Compound & Space group & System & Method & Remark & Result \\
\hline
a-In–Ga–Zn–O with cation ratio In:Ga:Zn = 2:3:1 & - & O vacancy (charge +1; the missing O was bonded to 1 In, 1 Ga and 2 Zn; nearest metals Zn at 1.9 Å, Zn at 1.9 Å, Ga at 2.0 Å, In at 2.4 Å and In at 3.3 Å) & HSE06 & not checked against measurements; a learned potential made the glass; the structure isn't a minimum in HSE06 & energy above the average of the two neighbouring charge states (positive values indicate a form that is never stable) 0.95 eV \\
t-ZrO$_{2}$ (space group P42/nmc) with 3.12% of the anion sites occupied by Se & - & σ = 0, Zr$_{32}$O$_{62}$Se$_{2}$ supercell & LDA & the same calculation in r2SCAN+rVV10 missed its lab check; the tetragonal cell is distorted, and is tetragonal only on average; the cell is held, and may deform if free & average clamped static dielectric constant 46.0; minimum principal value of the static relative permittivity tensor at fixed strain 21.7; intermediate principal value of the clamped static dielectric tensor 44.0; largest principal static ε$_{r}$ at constant strain 72.2 \\
scission of surface-bound CH$_{2}$NH$_{2}$ into surface-bound CH$_{2}$ and NH$_{2}$ on Pt(111) & - & - & rev-vdW-DF2 & - & stretched C-N bond length in the TS geometry (bond breaking) 2.99 Å; magnitude of the imaginary frequency at the transition state in the rigid-slab approximation 174 cm-1; total net Bader charge of the adsorbed species in the TS geometry -0.08 e; ΔE$_{ZPE}$‡ for the forward reaction -0.19 eV \\
(2×1) Si(100) with one bromine atom chemisorbed on each atom of the surface dimers & - & etch step F2(g) → F (on a further Br) + F (on the site's neighbour Br), with the surface's Si-Br parted (the first reaction of F2 near the Si-Si back bond of (*Si)2SiBr2; once the site has reacted with 1 Br2), periodic slab with a lateral area of 1.18 nm² & RPBE//r²SCAN+rVV10 & not checked against measurements; includes the strain of a crowded layer; one ligand starts as a bridge to another atom & E$_{ads}$ of the reactant (negative if bound) -0.07 eV; energy of reaction (infinitely separated reactants to product) -2.11 eV \\
thermal ALD of W on W(110) from WO2Cl2, then O2, then NH3 & - & doses: 10 Pa for 2 s then 100 Pa for 10 s then 100 Pa for 10 s, with 5 s purges & a mean-field microkinetic model on optB88-vdW//rev-vdW-DF2 (worse than guessing on published processes) & this model missed its lab check; saturation is unsure, as dense layers rebuild the surface; no growth of W, with solid W17O47 favoured; that may be false, as this functional puts deposition too far uphill & net W deposition per ALD cycle at 100 °C 0.00 atoms/nm²; net W deposition per ALD cycle at 200 °C 0.00 atoms/nm²; net W deposition per ALD cycle at 300 °C 0.00 atoms/nm²; net W deposition per ALD cycle at 400 °C 0.00 atoms/nm² \\
Ge-substituted perovskite BaTiO$_{3}$ (1 Ge on Ti sites per 8 formula units) & - & sp. gr. R3m, zero applied stress, pseudo-cubic basis with c ≥ b ≥ a & LDA & the same calculation in r2SCAN+rVV10 missed its lab check; the cell is polar, so this may be a frozen ferroelectric's response & proportion of the ionic dielectric response along a arising from the soft phonon 0.54; soft-mode fraction of the ionic dielectric constant along b 0.54; soft-mode fraction of the ionic dielectric constant along c 0.54 \\
bare Au(111) & - & ordered monolayer of the carboxylic acid C12H25NO2 (R-COOH → RCOO* + ½ H2, R = 11-aminoundecyl), 4.58 molecules per nm², 1 per cell & optB88-vdW on rev-vdW-DF2 geometries & this kind of calculation missed its lab check; such changes were mostly too negative; noisy by about 0.05 eV; without the herringbone reconstruction & ΔWF upon coating -0.81 eV \\
bare TiN (100) substrate & - & W atom (in F4W; bonded to 4 F, and to N and 2 Ti of the surface) of the adsorbed product of the step WF5* → WF4* + F* (earlier: WF6 dissociates at its bond to F), surface concentration Γ = 0.86 nm⁻² & r²SCAN on r²SCAN+rVV10 geometries & the product may have lower forms & W Bader charge (ground state) 1.82 e; q$_{Bader}$(W) with the core hole (hole charge included) 1.50 e; change in adsorbate Bader electron population from the ground state to the core-hole state (overestimates electron transfer) 1.22 \\
gaseous TaEtCl4 & - & name: tetrachloro(ethyl)tantalum & binary-encounter-Bethe (BEB) theory on G0W0 levels//ωB97X-D3(BJ) & not checked against measurements & Maxwellian-averaged ionization rate coefficient at an electron temperature of 2 eV 4.3e-16 m³/s; Maxwellian-averaged ionization rate coefficient at an electron temperature of 3 eV 4.3e-15 m³/s; Maxwellian-averaged ionization rate coefficient at an electron temperature of 5 eV 3.1e-14 m³/s; Maxwellian-averaged ionization rate coefficient at an electron temperature of 10 eV 1.7e-13 m³/s \\
zircon-type HfO$_{4}$Si & - & $\mathrm{Si_{Hf}}$–$\mathrm{N_{O}}$, charge 0, Cs symmetry, atom: the defect's Si, with 5 O, 1 N and 1 Si as neighbours & r2SCAN & may depend on the cell's size and k-points & largest eigenvalue of the on-site force-constant matrix (all other atoms held fixed) 21.7 eV/Å²; intermediate principal value of the onsite force-constant tensor Φ$_{ii}$ (all other atoms clamped) 21.0 eV/Å²; smallest eigenvalue of the on-site force-constant matrix with all other atoms held fixed 11.6 eV/Å² \\
hexagonal BN & - & $\mathrm{C_{N}}$ defect, spin magnetic moments of 0 and 1 μB in charge states +1 and 0, respectively & HISS & such barriers missed their lab check, and real ones can be far lower & ΔE$_{b}$ for hole capture, q = 0 (classical, from potential energy curves along the configuration coordinate) 0.01 eV; activation barrier for capture of a hole at charge 0, Marcus model 0.01 eV \\
amorphous In-Ga-Zn oxide (In:Ga:Zn = 2:2:1) & - & metal atom (of those within 4 Å) whose 1s level changes most at interstitial H (charge +1) & HSE06 ΔSCF on r²SCAN geometries & not checked against measurements; a learned potential made the glass; without the cell's charged background, about 0.2 eV higher per unit of positive charge; some sites include a lasting rearrangement of the glass & Zn 2p chemical shift with respect to the average Zn 2p binding energy in the defect-free film, highest of 11 sites where that atom is zinc 0.72 eV \\
amorphous SiO$_{2}$ with 4.1 F/nm² & - & ligand transfer F* + SiHCl(CH3)2 → H* + SiFCl(CH3)2, which hands H to a top Si atom (originally bonded to 3 O and 1 F), lateral cell area of 1.45 nm² & transition-state theory on r²SCAN+rVV10 & this method missed its lab check on barriers; one patch of a glass that a learned potential made; the surface is metastable, as it has a lower form & log10 of the reaction rate per free site (s⁻¹) from the gas at 1 Torr and 150 °C -16.6; log10 of the reaction rate per free site (s⁻¹) from the gas at 1 Torr and 250 °C -13.4; log10 of the reaction rate per free site (s⁻¹) from the gas at 1 Torr and 350 °C -11.1; log10 of the rate constant (s⁻¹) from the adsorbed state at 150 °C -10.0; log10 of the rate constant (s⁻¹) from the adsorbed state at 250 °C -5.8; log10 of the rate constant (s⁻¹) from the adsorbed state at 350 °C -3.0 \\
AlN (wurtzite), Zn content 16.7% and Si content 16.7% of cation sites & - & film orientation (0001), biaxial strain -3%, one Al$_{32}$Zn$_{8}$Si$_{8}$N$_{48}$ SQS, switching path: uniform, via layered hexagonal & r2SCAN & the same calculation in r2SCAN+rVV10 missed its lab check; real films switch at far lower fields & intrinsic switching field from the maximum slope of the energy path, forward 61.4 MV/cm; E$_{c}$,int from the path's maximum slope, backward direction 63.2 MV/cm \\
aqueous [Cu(H2O2)(O2)(H2O)4]⁺ & - & octahedral, triplet, ligand bound by 1 O and 1 OH, protonated at O and coordinated O; ligand, in any protonation state: peroxide & ωB97M-V/SMD//B3LYP-D4 with no outer waters & a ligand is largely a radical, so the oxidation state is only formal & partial charge on Cu from IAO population analysis 1.32 e; q$_{IAO}$(H$_{2}$O$_{2}$ ligand) 0.08 e; q$_{IAO}$(O$_{2}$ ligand) -0.63 e; IAO group charge averaged over the water ligands 0.06 e; IAO partial charge of the most positively charged hydrogen atom 0.440 e; spin population at the Cu center 0.66 \\
otherwise H-covered Ge(001)-2×1 under −1.5% in-plane strain & - & reaction Cl* + H* → HCl(g) (recombinative desorption) at neighbouring atoms of two dimers in one row (Ge-Cl and Ge-H), 2.48 nm² slab cell & r²SCAN+rVV10 & this method missed its lab check on barriers; no saddle was found & E$_{a}$ 2.36 eV; overall energy barrier including desorption (largest rise from any state to a later one) 2.36 eV \\
reaction Ru(PhEt)(chd)* → Ru(chd)* + PhEt* on Ru(10-15) precovered with 11.8 H per nm² & - & 1.69 nm² cell, PhEt: ethylbenzene, chd: 1,3-cyclohexadiene & rev-vdW-DF2 & the barrier may be too high, as the path starts above the reactants' lowest state & stretched Ru-C bond length in the TS geometry (bond breaking) 3.17 Å; magnitude of the imaginary frequency at the transition state in the rigid-slab approximation 14 cm-1; total net Bader charge of the adsorbed species in the TS geometry -0.41 e; ΔE$_{ZPE}$‡ for the forward reaction 0.00 eV \\
hydroxyl-covered monoclinic HfO$_{2}$(001) with a bridging OH density of 7.6 × 10¹⁴ cm⁻² & - & Cl atom (bonded to Si; one of 2 alike) of intact adsorbed SiCl4, surface concentration Γ = 0.95 nm⁻² & HSE06 ΔSCF on r²SCAN+rVV10 geometries & not checked against measurements & Cl 2p3/2 BE shift (reference: Cl attached to Si in SiCl$_{4}$ vapor) -1.76 eV \\
a-In–Ga–Zn–O with cation ratio In:Ga:Zn = 3:2:1 & - & O atom (bonded to 2 In and 1 Ga; 3.58 Å from the defect) at an O vacancy (charge +2; the missing O was bonded to 1 In and 2 Ga; nearest metals Ga at 1.7 Å, In at 2.4 Å, Ga at 2.9 Å, Ga at 3.0 Å and In at 3.4 Å) & HSE06 on r²SCAN geometries & such values missed their lab check; a learned potential made the glass; includes a lasting rearrangement of the glass & C_Q(¹⁷O) 6.20 MHz \\
zinc substituting for copper at the coincidence interface of Al-terminated θ-phase CuAl$_{2}$(001) with TiN(001) & - & 1 solute per 0.72 nm², 1:4 surface unit cell match, twist angle 0°, TiN strain 0.3% and 0.3% & r2SCAN & not checked against measurements; an idealized interface, with no sites tried inside the TiN & energy of the solute at its most stable segregation site minus that on a substitutional site in bulk CuAl$_{2}$ 0.19 eV \\
Mo3 cluster adsorbed on clean alpha-MoO$_{3}$(010) & - & most stable configuration found, no reaction with the surface & r²SCAN+rVV10 & this method missed its lab check; an atom lies within the surface; includes a change of depth between the clusters & single-atom removal energy, referenced to an isolated adatom on the surface 0.08 eV \\
Ni$_{3}$Si & Pm$\bar{3}$m, No. 221 & La diffusing by the vacancy mechanism, substitutional on the Ni site, paired with V_Ni & RPBE on r²SCAN geometries & the same calculation in r2SCAN missed its lab check; an upper bound & extrinsic diffusion activation energy (fixed vacancy concentration) 0.29 eV \\
non-crystalline In-Zn oxide of metal composition In:Zn = 1:2 & - & O atom (neighbours Zn at 1.93 Å (which has 3 O), Zn at 2.01 Å (4 O), In at 2.18 Å (6 O), In at 2.20 Å (5 O); 2.59 Å from the defect) at an O vacancy (charge +2; the missing O was bonded to 3 In and 1 Zn; nearest metals In at 2.2 Å, Zn at 2.2 Å, In at 2.5 Å, In at 2.5 Å and Zn at 3.2 Å) & r²SCAN with half a core hole & such values missed their lab check; a learned potential made the glass; includes a lasting rearrangement of the glass & chemical shift of the O K absorption edge onset vs. the same atom with the defect absent -0.47 eV; O K-edge XAS centroid shift vs. the same atom in the defect-free structure -0.11 eV \\
non-crystalline In-Ga oxide of metal composition In:Ga = 1:1 & - & O atom (bonded to 1 In and 2 Ga at 1.83 to 2.08 Å), defect-free, melt-quenched sample 6 & r2SCAN & such values missed their lab check; a learned potential made the glass & C_Q(¹⁷O) 5.54 MHz; EFG tensor asymmetry 0.27 \\